{"compound": "TaW2Mo2C5", "space_group": "P3m1, #156", "system": "P = 1.5 GPa", "method": "GGA-PBEsol", "calculated energy gap [eV]": 0.00}
{"compound": "ordered Sc0.5In0.5N", "space_group": "R-3m, #166", "method": "HSE", "calculated energy gap [eV]": 2.16}